* tetragonal lithium orthothiophosphate (I-42m): GGA-PBEsol (remark: doubtful: it includes the strain energy of another functional's geometry) formation energy -0.9 eV/atom
* Bi2InSbS6, sheet: r²SCAN formation energy -0.4 eV/atom